Simulation summary

LDA predicts that SiGe3 in I-42d (remark: doubtful: it includes the strain energy of another functional's geometry) has a formation enthalpy of 0.01 eV atom⁻¹. r²SCAN gives Y2Mn3FeGe4 in C222 (remark: doubtful: it includes the strain energy of another functional's geometry) a formation enthalpy of -0.50 eV atom⁻¹.